| Formula | Case | Functional | Remark | Thermochemical threshold at 0 K [eV] |
|---|---|---|---|---|
| electron-attachment-induced fragmentation of vapor-phase SiHBrI2 into SiBrI2⁻ and neutral H | - | CCSD(T)//ωB97X-D3(BJ) | not checked against measurements | 0.39 |
| gas-phase dissociative electron attachment e⁻ + HfCp2Br2 → HfCpBr2 + Cp⁻ | - | ωB97M-V//ωB97X-D3(BJ) | not checked against measurements | 2.24 |
| the gas-phase dissociative electron attachment e⁻ + GaMe2(NEtMe) → GaMe(NEtMe) + CH3⁻ | - | r²SCAN-D4//ωB97X-D3(BJ) | not checked against measurements | 3.14 |
| gas-phase dissociative ionization e⁻ + SiMe(OMe)3 → Si(OMe)3⁺ + CH3 + 2 e⁻ | - | ωB97M-V//ωB97X-D3(BJ) | not checked against measurements | 10.19 |
| gas-phase dissociative ionization e⁻ + HfBr(NMe2)2 → HfBr(NMe2) + NMe2⁺ + 2 e⁻ | - | ωB97M-V//ωB97X-D3(BJ) | not checked against measurements; the spin-orbit correction may lower a closed shell slightly too much; a ground state's spin is unsure; the ion is taken intact, though it has a lower isomer | 12.64 |
| gas-phase ion-pair formation e⁻ + InMe2(PH3) → InMe2⁻ + PH3⁺ + e⁻ | - | PBE0-D3(BJ)//ωB97X-D3(BJ) | not checked against measurements | 8.84 |
| dissociative electron ionisation of an isolated MnO2F molecule giving neutral MnOF, O⁺ and 2 outgoing electrons | - | ωB97M-V//ωB97X-D3(BJ) | not checked against measurements; unsure, as CCSD(T) disagrees; a ground state's spin is unsure; spin-contaminated | 16.97 |
| dissociative electron ionisation of an isolated InHCl2 molecule giving neutral InHCl, Cl⁺ and 2 outgoing electrons | - | B2GP-PLYP-D3(BJ)//ωB97X-D3(BJ) | not checked against measurements | 16.75 |
| dissociative electron ionisation of an isolated IrCl(OH) molecule giving neutral Ir(OH), Cl⁺ and 2 outgoing electrons | - | PBE0-D3(BJ)//ωB97X-D3(BJ) | not checked against measurements | 17.05 |
| gas-phase dissociative ionization e⁻ + Hdmamp → CH3C(CH2)(CH3)OH + NMe2⁺ + 2 e⁻ | parent molecule: 1-dimethylamino-2-methyl-2-propanol | B2GP-PLYP-D3(BJ)//ωB97X-D3(BJ) | this method's mean absolute error is over its lab check's limit; a ground state's spin is unsure; the ion is taken intact, though it has a lower isomer | 12.10 |
| the gas-phase dissociative electron attachment e⁻ + SeH(NH2) → Se(NH2)⁻ + H | - | CCSD(T)//ωB97X-D3(BJ) | not checked against measurements | 1.43 |
| gas-phase dissociative electron attachment e⁻ + HfCl3(OMe) → HfCl2(OMe) + Cl⁻ | - | CCSD(T)//ωB97X-D3(BJ) | not checked against measurements | 1.75 |